First-principles data

Within transition-state theory on optB88-vdW//r²SCAN+rVV10 (no better than guessing on published processes), the initial uptake of bis(cyclopentadienyl)ruthenium after the inhibitor bis(dimethylamino)dimethylsilane (100 Pa; a full layer wherever it stays) on bare TiN(100) versus amorphous SiO2 with 4.1 OH per nm² (precursor at 10 Pa) (remark: r2SCAN+rVV10 missed its lab check on sticking probabilities; first steps on ideal surfaces, not a film's selectivity; one patch of a glass that a learned potential made; the limits are for a further step that takes 1 s or no time; the slab has a lower form; this approach missed its lab check on selectivity; uptake on SiO2 may be too high; uptake on TiN(100) is rough) is found to have a lower bound on log₁₀(r_TiN(100)/r_SiO₂) at 150 °C of 6.1, a lower bound on log₁₀(r_TiN(100)/r_SiO₂) at 250 °C of 4.3, a lower bound on log₁₀(r_TiN(100)/r_SiO₂) at 350 °C of 7.5, an upper limit of the base-10 logarithm of the uptake rate on TiN(100) relative to SiO₂ at 150 °C of 9.1, an upper limit of the base-10 logarithm of the uptake rate on TiN(100) relative to SiO₂ at 250 °C of 6.7 and an upper limit of the base-10 logarithm of the uptake rate on TiN(100) relative to SiO₂ at 350 °C of 10.5.